Simulation summary

We ran r2SCAN+rVV10 on a slab model of the orthorhombic Pca21 ZrO$_{2}$ (011) surface (free-standing, 6 cation layers) (c as polar axis, positive polar surface functionalized with OH⁻ and negative one with H⁺, areal density 1 per 38 Å² each) (remark: not checked against measurements; sensitive to the arrangement of H; the k-mesh can miss a band edge) and found that its electron affinity χ of the positively poled surface, referenced to the bulk conduction band minimum is 2.84 eV and its E$_{ea}$ relative to the bulk conduction-band edge (negatively polarised face) is 1.81 eV.

We ran r2SCAN+rVV10 on an unsupported 6-cation-layer Hf$_{0.5}$Zr$_{0.5}$O$_{2}$ (001) slab cleaved from the monoclinic P21/c phase (cations ordered in alternating Hf and Zr planes, 3 H$_{2}$O per surface, in-plane cell area 27 Å²) (remark: not checked against measurements; some molecules are loosely bound and turn easily; sensitive to the arrangement of H; the k-mesh can miss a band edge) and found that its electron affinity E$_{ea}$ of the termination with the higher vacuum energy, using the bulk conduction band edge is 1.65 eV and its electron affinity from the bulk CBM at the surface with the lower vacuum level is 1.40 eV.

We ran r2SCAN+rVV10 on an unsupported 6-cation-layer HfO$_{2}$ (010) slab cleaved from the monoclinic P21/c phase (HCl adsorbed on both faces, 1 per 26 Å² on each) (remark: not checked against measurements; sensitive to the arrangement of H; the k-mesh can miss a band edge) and found that its electron affinity from the bulk CBM, averaged over both surfaces is 3.80 eV.

We ran r2SCAN+rVV10 on a free-standing fluorite (Fm-3m) CeO$_{2}$(111) slab with 6 cation layers (clean surface) (remark: not checked against measurements; the k-mesh can miss a band edge) and found that its electron affinity from the bulk CBM, averaged over both surfaces is 4.49 eV.